First-principles data

crystal & space group & case & functional & remark & integrated p spin density inside the atomic PAW sphere [electrons] \\
\hline
alpha-Al2O3 & R-3c & vacancy of Al, charge 0, spin 3/2, about C3 symmetry, nucleus: O with 3 Al at 1.87 to 1.94 Å, with the most spin, mean of 3 alike & HSE & the ground state is unsure & 0.640 \\
β-Ga2O3 & C2/m & Fe on Ga's site, charge +1, spin 2, on the Ga site with 6 O at a mean 2.00 Å, about C1 symmetry, nucleus: O with 3 Ga at 1.86 to 2.04 Å and 1 Fe at 2.16 Å, 2.16 Å from the atom with the most spin & HSE & the ground state is unsure & 0.071 \\